Computed values

Calculations on Mo₃Pd in No. 223 with GGA-PBEsol yield an incompressibility of 270 GPa.

With GGA-PBEsol, we obtain for KIn₄I₅ in No. 87 an incompressibility of 17 GPa.

Calculations on Ga₂In₃As₃Sb₂ in No. 44 with GGA-PBEsol yield an incompressibility of 53 GPa.

Calculations on Cu3Au-type VIr₃ with r²SCAN yield an incompressibility of 350 GPa.